Calculated properties

BiSb₂GaTe₆ [#1], point defect Se_Te (site 2 of 6), 1 of 18 replaced
functional: r²SCAN+rVV10
remark: doubtful: the cells may differ in a second way, such as a distortion that only some of them made, so their differences needn't come from the stated change
density of states within about 0.4 eV of the Fermi energy: 0.065 states/eV per atom

Ag₃In₅Sn intermetallic [#8], point defect V_In (q = 0) (site 2 of 5), 27 atoms per supercell
functional: HSE06 hybrid DFT
density of states within about 0.4 eV of the Fermi energy: 0.368 states/eV per atom

ZrFe4P2 [P42/mnm]
functional: HSE06 hybrid DFT
density of states within about 0.4 eV of the Fermi energy: 0.328 states/eV per atom
electron spin polarization in an energy window around E_F: -38.27 %
maximum local spin moment: 3.012 Bohr magnetons

ordered Mn₃Ge₀.₅Sn₀.₂₅Si₀.₂₅ [#202]
functional: r²SCAN+rVV10
density of states within about 0.4 eV of the Fermi energy: 0.663 states/eV per atom
electron spin polarization in an energy window around E_F: -52.36 %
maximum local spin moment: 3.687 Bohr magnetons